DFT results

1. (101) face of alpha-cristobalite SiO2 carrying 4.9 hydroxyls per square nanometre as single silanols, O atom (in ClCrO2; bonded to Cr; accepting an H bond from O; one of 2 alike) of the adsorbed product of the step O-H* + CrO2Cl2 → O-CrO2Cl* + HCl, areal coverage of 0.61 per square nanometer: r²SCAN on r²SCAN+rVV10 geometries (remark: the product may have lower forms; less sure, as electrons probably drifted into a level that the hole pulls down) Bader charge of O with the core hole (hole charge included) -0.48 e, increase in the adsorbate's Bader electron population with the core hole (an overestimate of the charge transfer) 0.36
2. zirconium diboride (ZrB2) (space group P6/mmm, #191), O_{i}, a further low-energy defect structure, 1 B adjacent to the O atom, which lies 1.29 Å from the closest ideal B site: DFT-r2SCAN QTAIM atomic charge q(O) -1.55 e, QTAIM atomic basin volume of O 8.0 Å^3
3. hydroxylated (-111) surface of monoclinic HfO2 (2.3 terminal OH/nm², 2.3 bridging OH/nm², 2.3 H2O/nm²), O atom (bonded to Mo) of intact adsorbed MoO2Cl2, areal coverage of 0.76 per square nanometer: r²SCAN on r²SCAN+rVV10 geometries (remark: a bond of the surface opens) ground-state q_Bader(O) -0.77 e, Bader charge of O with the core hole (hole charge included) -0.53 e, increase in the adsorbate's Bader electron population with the core hole (an overestimate of the charge transfer) 0.35
4. monoclinic gallia, (Be_{Ga}–S_{O}) defect complex, charge +3, on the O site with 4 Ga at 1.87 to 2.07 Å and the Ga site with 6 O at 1.94 to 2.07 Å, atom: O with 1 S at 1.59 Å and 1 Ga at 1.92 Å, 1.6 Å from the defect: DFT-r2SCAN O Bader charge q (ground state) -1.28 e, shift in the QTAIM atomic charge of O from its value in the defect-free crystal 0.02 e
5. HZO (HfZrO4) (space group Pc, #7), (Al_{Hf}–W_{Hf}) defect complex, polar orthorhombic phase, Hf and Zr in alternate (001) planes, charge +1, atom: O with 1 Al at 2.05 Å, 2 Zr at 2.17 to 2.43 Å and 1 W at 2.19 Å, 2.1 Å from the defect: DFT-r2SCAN O Bader charge q (ground state) -1.36 e, shift in the QTAIM atomic charge of O from its value in the defect-free crystal -0.02 e
6. amorphous Ta2O5 with 4.7 OH per nm², surface O atom (bonded to 2 Ta, and to Al of the adsorbate; 1.7 Å below the adsorbate-free surface's top heavy atom) beside the adsorbed product of the step O-AlMe(OiPr)* + H2O → O-Al(OH)(OiPr)* + CH4 (earlier: AlMe2(OiPr) monomer binds at O-H and loses Me as CH4), coverage 0.79 per nm²: r²SCAN on r²SCAN+rVV10 geometries (remark: one small patch, and a learned potential made the glass; the surface is metastable, as it has a lower form; the product may have lower forms) ground-state q_Bader(O) -1.38 e, Bader charge of O with the core hole (hole charge included) -0.83 e
7. monoclinic zirconium oxide, (Ga_{Zr}–Sr_{Zr}) defect complex, charge -3, atom: O with 1 Ga at 1.87 Å, 1 Zr at 2.02 Å and 1 Sr at 2.36 Å, 1.9 Å from the defect: DFT-r2SCAN O Bader charge q (ground state) -1.31 e, shift in the QTAIM atomic charge of O from its value in the defect-free crystal -0.01 e
8. excess oxygen atom in a-Ti42Si8N50, in one cell, at the most stable site, with nearby atoms Si 1.67, Ti 2.08, Ti 2.23 Å away: DFT-r2SCAN (remark: a most stable site has a host atom moved to another place, and a lower one may have been missed; a learned potential made the glass) atoms-in-molecules (AIM) net charge on the O atom -1.52 e, approximate V̄_O per atom 0.8 Å^3, maximum host-atom displacement (Ti atom) 2.23 Å
9. bare β-Si3N4(0001), O atom (in C5MoO5; bonded to C, and to Si of the surface; O-C 1.27 Å, O-surface Si 1.84 Å) of reacted Mo(CO)6 (split into C5MoO5 (on N and Si) and CO (on N and Si)), coverage 0.67 per nm²: r²SCAN on r²SCAN+rVV10 geometries (remark: the surface is metastable, as it has a lower form; other products may be lower) ground-state q_Bader(O) -1.31 e, Bader charge of O with the core hole (hole charge included) -0.80 e, increase in the adsorbate's Bader electron population with the core hole (an overestimate of the charge transfer) 0.36
10. bare hexagonal La2O3(0001), surface O atom (bonded to Mo of the adsorbate; 3.6 Å above the adsorbate-free surface's top heavy atom) beside reacted MoF6 (split into F5MoO (with O from the slab, on La) and F (on La)), coverage 0.83 per nm²: r²SCAN on r²SCAN+rVV10 geometries (remark: other products may be lower; a little less sure, as it converged slowly) Bader charge of O with the core hole (hole charge included) -0.46 e
11. clean InP(110) slab, O atom (bonded to O, and to In of the surface) of intact adsorbed O2, areal coverage of 0.68 per square nanometer: r²SCAN on r²SCAN+rVV10 geometries (remark: a bond of the surface opens; less sure, as electrons probably drifted into a level that the hole pulls down) Bader charge of O with the core hole (hole charge included) -0.56 e, increase in the adsorbate's Bader electron population with the core hole (an overestimate of the charge transfer) 0.77
12. alpha-Al2O3 (space group R-3c), La on Al's site next to Si on Al's site, charge +1: DFT-r2SCAN 3-atom average of the O net atomic charge (Bader) at 1.5 Å from the defect center -1.62 e, 3-atom average of the O net atomic charge (Bader) at 2.8 Å from the defect center -1.57 e, 3-atom average of the O net atomic charge (Bader) at 2.9 Å from the defect center -1.66 e, 3-atom average of the Al net atomic charge (Bader) at 3.0 Å from the defect center 2.51 e, 2-atom average of the O net atomic charge (Bader) at 3.5 Å from the defect center -1.67 e, 3-atom average of the O net atomic charge (Bader) at 4.2 Å from the defect center -1.66 e
13. magnesia (MgO), (B_{Mg}–Ti_{Mg}) defect complex, charge +3, atom: O with 1 Ti at 1.92 Å and 4 Mg at 2.07 to 2.20 Å, 1.9 Å from the defect: DFT-r2SCAN O Bader charge q (ground state) -1.44 e, shift in the QTAIM atomic charge of O from its value in the defect-free crystal 0.23 e
14. hydroxyl-terminated wurtzite ZnO(0001) with bridging OH at a surface density of 5.6 nm⁻², surface O atom (bonded to 3 Zn, and to Sn of the adsorbate; level with the adsorbate-free surface's top heavy atom) beside the adsorbed product of the step O-H* + SnMe4 → O-SnMe3* + CH4, areal coverage of 0.92 per square nanometer: r²SCAN on r²SCAN+rVV10 geometries (remark: the slab has an unscreened polarization field; the product may have lower forms) ground-state q_Bader(O) -1.27 e, Bader charge of O with the core hole (hole charge included) -0.81 e
15. bare W(110) surface, O atom (in C4O4W; bonded to C, and to 3 W of the surface) of the adsorbed product of the step W(CO)5* → W(CO)4* + CO* (earlier: W(CO)6 dissociates at its bond to CO), areal coverage of 0.88 per square nanometer: r²SCAN on r²SCAN+rVV10 geometries (remark: the product may have lower forms) ground-state q_Bader(O) -1.15 e, Bader charge of O with the core hole (hole charge included) -0.77 e, increase in the adsorbate's Bader electron population with the core hole (an overestimate of the charge transfer) 0.80
16. cubic yttrium(III) oxide (space group Ia-3, #206), (Zr_{Y}–O_{i}) defect complex, net charge +1, at the Y lattice position having 6 O atoms 2.25 to 2.33 Å away: DFT-r2SCAN Bader charge on a single O atom at 4.1 Å from the defect centre -1.47 e, Bader charge on a single Y atom at 4.5 Å from the defect centre 2.21 e